Calculated properties

We ran r²SCAN+rVV10 on the reaction F(g) → F(surface) on F-adsorbed Al(111) (θ = 10.9 F/nm², initially adsorbate-free surface) (surface unit cell of 0.83 nm²) (remark: this method missed its lab check; a rebuilt layer, which a real surface needn't reach) and found that its average reaction energy from zero to this coverage is -5.52 eV. We ran optB88-vdW//PBE0-D3(BJ) on the gas-phase reaction RuO3 → RuO + O2 (remark: the same calculation in ωB97M-V missed its lab check on main-group barriers; the saddle lies below the separated products; the products need a change of spin) and found that its Eyring activation enthalpy at 298 K (single step) is 314.4 kJ/mol. When Y5Ge3C (P63/mcm) (r2SCAN structure) is calculated with PBEsol + Boltzmann transport with a constant mean free path (remark: not checked against measurements), the transverse ordinary magnetoresistance Δρ/ρ0 (three-axis mean, B × mean free path = 100 T·nm) is 3.3 %, the transverse ordinary magnetoresistance Δρ/ρ0 (three-axis mean, B × mean free path = 1000 T·nm) is 61 %, the relative resistivity change from orbital motion in a longitudinal magnetic field, averaged over three axes at Bℓ = 100 T nm is 1.6 % and the relative resistivity change from orbital motion in a longitudinal magnetic field, averaged over three axes at Bℓ = 1000 T nm is 23 %. When an O vacancy with added 2 H near the interface of amorphous SiO2 on amorphous InGaZnO4 (model 2) (1.2 Å into the amorphous InGaZnO4 from interface 1) is calculated with DFT (r2SCAN) (remark: one site in one model; a metastable level in HSE06; the glass itself may hold the carrier; the passivant doesn't stay bonded at the defect; includes a wider rearrangement of the stack; the same calculation in HSE06 missed its lab check), the (+3/+2) charge transition level above the a-InGaZnO4 VBM is 0.37 eV. We ran r²SCAN with HSE06 band edges on tungsten incorporated on the hafnium sublattice (W(Hf)) in ferroelectric orthorhombic HfO2 (remark: spin-orbit coupling matters here, and is left out; less sure for a partly filled d or f shell; the host's gap may be too narrow) and found that its E(3-/4-) - E_VBM is 5.29 eV and its E_CBM - E(3-/4-) is 0.79 eV. We ran ωB97M-V/SMD//B3LYP-D4 with 12 explicit outer waters on the dissociation of aqueous [CrF3(H2O)3] into H⁺ and [CrF3(OH)(H2O)2]⁻ (remark: this method missed its lab check; the method's mean absolute error on like measurements is 1.6 log units) and found that its acid dissociation constant (pKa) at 25 °C is 6.0 and its ΔrG⦵(25 °C) is 34.1 kJ/mol. We ran DFT (r2SCAN) on a Zn atom (bonded to 5 O; 3.38 Å from the defect) at interstitial H (charge +1; as a hydroxyl; nearest metals Ga at 2.3 Å, Zn at 2.4 Å, Ga at 2.5 Å, Ga at 2.9 Å and In at 3.3 Å) in amorphous In-Ga-Zn oxide (In:Ga:Zn = 2:1:2) (remark: not checked against measurements; a learned potential made the glass; includes a lasting rearrangement of the glass; without the cell's charged background, about 0.2 eV higher per unit of positive charge; with the core hole its sign may differ) and found that its ΔEB(Zn 1s, initial state) with respect to the pristine-film Zn average is -0.17 eV and its initial-state Zn 1s core-level binding energy shift relative to the same atom in the defect-free structure is -0.04 eV. When an O atom (bonded to 1 In and 3 Zn; 3.29 Å from the defect) at an O vacancy holding one H (charge -1; as H on metal; the missing O was bonded to 1 In, 1 Ga and 2 Zn; nearest metals Zn at 2.1 Å, In at 2.3 Å, Zn at 2.3 Å, Ga at 2.5 Å and Ga at 3.4 Å) in amorphous mixed oxide of indium, gallium and zinc in the atomic proportions 1:1:2 is calculated with DFT (r2SCAN) (remark: such values missed their lab check; a learned potential made the glass; metals trap two of the electrons, and in HSE06 such forms are almost never as stable as charge +1; includes a lasting rearrangement of the glass; the sign means little, as η is near 1), the ¹⁷O QCC (C_Q) is -3.62 MHz and the ηQ is 0.92. We ran optB88-vdW//rev-vdW-DF2 on N(CH3)2-covered Mo/Si-terminated tetragonal MoSi2(110) (1.25 nm² surface supercell) (remark: not checked against measurements; the surface itself rearranges; a forced packing, past saturation) and found that its mean energy of formation per adspecies at a surface density of 7.2 nm⁻², relative to CH4(g), NH3(g) and H2(g) is 2.45 eV. When Rh adatom (single) on Rh(111), top layer Rh_3Si in composition is calculated with transition-state theory on PBEsol (remark: not checked against measurements; the added element's arrangement is assumed), the adatom hop rate per path along the easy diffusion direction at 25 °C is 1.6e-07 s⁻¹, the adatom hop rate per path along the easy diffusion direction at 100 °C is 0.0012 s⁻¹, the adatom hop rate per path along the easy diffusion direction at 250 °C is 31 s⁻¹ and the adatom hop rate per path along the easy diffusion direction at 400 °C is 8600 s⁻¹. We ran ωB97M-V//ωB97X-D3(BJ) on the gas-phase ion-pair formation e⁻ + GaCl(NMe2)2 → Ga(NMe2)2⁺ + Cl⁻ + e⁻ (remark: not checked against measurements) and found that its thermochemical onset at 0 K is 7.19 eV. When an O atom (neighbours Zn at 1.93 Å (which has 4 O), Zn at 1.96 Å (4 O), In at 2.12 Å (5 O); 2.46 Å from the defect) at interstitial H (charge -1; as H on metal; nearest metals Zn at 1.6 Å, Zn at 1.7 Å, Zn at 2.7 Å, Zn at 2.8 Å and In at 2.8 Å) in indium zinc oxide (amorphous, 1 In per 5 Zn) is calculated with DFT (r2SCAN) (remark: such values missed their lab check; a learned potential made the glass; usually not the lowest form at this charge), the ¹⁷O QCC (C_Q) is 2.32 MHz and the ηQ is 0.83. When Pt adatom on free-standing single-layer 1H-MoS2 under 6% biaxial tensile strain, with one S vacancy in the top face and one in the bottom face as close as possible is calculated with HSE06+rVV10 on r²SCAN+rVV10 geometries (remark: not checked against measurements), the permeation barrier across the sheet, referenced to the landing site is 0.00 eV. When the reaction Al(CH3CH(CH2)CH3)2* + RuCl2(CO)3* → Al(CH3CH(CH2)CH3)2Cl* + RuCl(CO)3* on Al-terminated RuAl(100) is calculated with rev-vdW-DF2 (remark: this method puts whole depositions too far uphill), the reaction energy with each species adsorbed separately is -1.24 eV. We ran rev-vdW-DF2//r²SCAN+rVV10 on butanal adsorbed on amorphous SiO2 with 4.1 OH/nm² (1.45 nm² surface unit cell) (remark: not checked against measurements; one patch of a glass that a learned potential made; the slab has a lower form) and found that its non-dissociative adsorption energy (negative if bound) is -1.14 eV. We ran rev-vdW-DF2 on a 5-atom Al cluster on monolayer WSe2 (lowest form found, unreacted with the surface) (remark: the same calculation in r2SCAN+rVV10 missed its lab check) and found that its island binding energy per atom with respect to well-separated adatoms (> 0 if bound) is 0.91 eV, its detachment energy of one atom to an isolated adatom is 1.12 eV, its formation energy per metal atom (reference: bulk metal) is 1.37 eV, its binding energy per atom relative to free atoms (positive = bound) is 1.98 eV and its reaction energy for dissociation into adsorbed fragments of 3 and 2 atoms is 2.29 eV. When perovskite SrTiO3 with 1 Sc for Ti and 1 Ta for Ti in 4 formula units (lowest arrangement found, stress-free, space group P1, pseudocubic axes a ≤ b ≤ c) is calculated with DFT (LDA) (remark: not checked against measurements; functionals disagree on how polar it is; the cell is polar, so this may be a frozen ferroelectric's response; omits the quantum motion that keeps real SrTiO3 non-polar; includes local shifts around the defects), the P_ion (formal charges) is 4.4 μC cm⁻². When α-Ti3AlC2 (structure optimized with r2SCAN) is calculated with PBEsol + Boltzmann transport with a constant mean free path (remark: the same calculation in r2SCAN missed its lab check; so anisotropic that a polycrystal's value can lie far from the mean), the 295 K Hall concentration (unsigned, from the mean Hall coefficient) is 1.09 ×10²² cm⁻³ and the 295 K Hall mobility per nm of MFP is 2.92 cm² V⁻¹ s⁻¹. When vacancy-mediated lanthanum diffusion in Al3Sc (Pm-3m) (replacing aluminum, with an aluminum-site vacancy as its partner) is calculated with optB86b-vdW on r²SCAN geometries (remark: not checked against measurements; activation energies built on it missed their lab check), the migration barrier in all three dimensions is 2.14 eV and the highest transition-state energy among the impurity hops, referenced to the ground-state impurity–vacancy complex is 2.16 eV. We ran DFT (r2SCAN) on decohesion between adjacent (11-20) planes in LiNbO3 (R3c) (LiNbO3-type structure, a corrugated cut whose sides interlock by 0.73 Å, with O outermost on both sides) and found that its longitudinal elastic constant normal to the plane is 210 GPa. When an In atom (bonded to 5 O; 2.75 Å from the defect) at interstitial H (charge +1; as a hydroxyl; nearest metals In at 2.7 Å, In at 2.8 Å, In at 3.1 Å, In at 3.2 Å and In at 3.2 Å) in amorphous In2O3 is calculated with DFT (r2SCAN) (remark: not checked against measurements; a learned potential made the glass; includes a lasting rearrangement of the glass; without the cell's charged background, about 0.2 eV higher per unit of positive charge; with the core hole its sign may differ), the ΔEB(In 1s, initial state) with respect to the pristine-film In average is 0.07 eV and the initial-state In 1s core-level binding energy shift relative to the same atom in the defect-free structure is 0.03 eV. We ran rev-vdW-DF2//PBE0-D3(BJ) on the gas-phase reaction Co(tmeda)Cl2 → CoCl2 + tmeda (tmeda: tetramethylethylenediamine) (remark: not checked against measurements) and found that its reaction enthalpy at 298 K is 186.5 kJ/mol. When a C atom (in C8H10O2Ru; bonded to 2 H, C and Ru; one of 2 alike) of the adsorbed product of the step Ru(dmbd)(CO)3 → Ru(dmbd)(CO)2* + CO* (dmbd = 2,3-dimethylbutadiene) on clean Co(0001) surface (adsorbate coverage of 1.19 per nm²) is calculated with PBEsol ΔSCF on r²SCAN+rVV10 geometries (remark: not checked against measurements; the product may have lower forms), the core-level C 1s binding-energy shift (relative to C bonded to 2 H, C and Ru in gaseous Ru(dmbd)(CO)3, after adding the adsorbate-free surface's work function) is -1.32 eV. When the reaction Ru(PhEt)(Et-chd) → Ru(PhEt)* + Et-chd (Ru(PhEt)(Et-chd) = (1-ethyl-1,4-cyclohexadiene)(ethylbenzene)ruthenium) on Si(100)-(2×1), with one H on each dimer atom (1.18 nm² cell, gas at 10 Pa) is calculated with transition-state theory on rev-vdW-DF2//r²SCAN+rVV10 (remark: this method missed its lab check on sticking probabilities; a lower path may exist; from a constrained structure, not a true saddle; with estimated vibrations), the Arrhenius activation energy of the reaction from the adsorbed state at 250 °C is 0.46 eV, the log10[k(250 °C)/s⁻¹] for the adsorbed precursor state reacting is 6.0 and the log10 of the reaction probability at 250 °C is -7.4. We ran RPBE//rev-vdW-DF2 on cyclo[CH2CH2CH2CH2CH2]* → cyclo[CH2CH2CH2CH2CH]* + H* on the Si-terminated (111) surface of NiSi2 and found that its transition-state level on the energy profile, with the gas-phase reactant as zero is 1.90 eV. When an arsenic–hydrogen defect pair (As(C)–H(i)) in C (Fd-3m) (global-minimum configuration found for each charge state) is calculated with hybrid DFT (HSE06) (remark: the pair may not be bound), the lowest principal value of the defect elastic dipole, q = +1, Fermi energy at the valence-band maximum (expansion positive) is 34.7 eV, the elastic dipole P_mid (intermediate eigenvalue, positive for outward expansion of the crystal), charge +1, EF = VBM is 37.2 eV and the largest eigenvalue of the defect force-dipole tensor at charge +1, with the Fermi level at the valence band edge (positive when the defect expands the lattice) is 66.7 eV. When an O atom (bonded to 2 Ga and 1 Zn; 3.03 Å from the defect) at an O vacancy holding one H (charge -1; as H on metal; the missing O was bonded to 1 Ga and 2 Zn; nearest metals Ga at 1.8 Å, Zn at 2.1 Å, In at 2.5 Å, Zn at 3.0 Å and Zn at 3.4 Å) in amorphous form of InGaZnO4 is calculated with DFT (r2SCAN) (remark: such values missed their lab check; a learned potential made the glass; metals trap two of the electrons, and in HSE06 such forms are almost never as stable as charge +1; includes a lasting rearrangement of the glass), the ¹⁷O QCC (C_Q) is 5.36 MHz and the ηQ is 0.28. When the reaction HfCl4 → HfCl3* + Cl* at a full inhibitor layer of aniline (bound by aniline → C6H6N* + ½ H2; 1.9 per nm²), less one molecule per cell, on bare Ru(0001) (1.57 nm² cell) is calculated with rev-vdW-DF2//r²SCAN+rVV10 (remark: not checked against measurements), the apparent barrier (transition state vs. separated reactants) is -2.35 eV, the activation barrier relative to the adsorbed state is 0.59 eV, the transition-state destabilization by the inhibitor (positive if raised), inhibited minus uninhibited surface at their respective best sites is -0.02 eV and the energy of the adsorbed products relative to the separated reactants is -2.49 eV. When the gas-phase dissociative electron attachment e⁻ + Sn(allyl)Me3 → Sn(allyl)Me2⁻ + CH3 is calculated with r²SCAN-D4//ωB97X-D3(BJ) (remark: not checked against measurements), the thermochemical onset at 0 K is 0.88 eV. We ran a collision-limit estimate on CCSD(T)//PBE0-D3(BJ) with Lindemann falloff on the gas-phase reaction C6H6 → cyclo[CCHCHCHCHCH] + H (remark: not checked against measurements) and found that its log10 of the upper limit to the rate constant in s⁻¹ at 300 °C in 100 Pa of N2 is -25.2. When the product complex of the gas-phase protolysis Ru(C2H5)Cp(CO)2 + N2H4 → Ru(NH2NH)(C2H5)(CO)2 + CpH (spin multiplicity 1) is calculated with ωB97M-V//ωB97X-D3(BJ) (remark: not checked against measurements), the relative enthalpy ΔH at 298 K (isolated reactants taken as zero) is 71.7 kJ/mol. We ran DFT (PBEsol) on the A step (close-packed, with a square microfacet) on the N-ended (111) surface of TiN (Fm-3m) (unreconstructed, one layer high, from the vicinal (113) surface with terraces 4.3 Å wide, lowest-energy edge termination in PBEsol at midway chemical potentials, whose least coordinated atom is N with 3 neighbours, with 0.33 fewer N atoms per period than the crystal and its terraces would have) (remark: the same calculation in r2SCAN+rVV10 missed its lab check; the unreconstructed terrace may be unstable against steps) and found that its step-edge formation energy per repeat (Δμ at the centre of the window between the elemental limits) is -650 meV, its step energy per unit length at chemical potentials midway between the pure-element limits is -218.3 meV/Å, its step energy per repeat unit under Ti-rich conditions (Δμ_Ti = 0 relative to elemental Ti) is -1298 meV and its step energy per repeat unit under N-rich conditions (Δμ_N = 0 relative to elemental N) is -2 meV.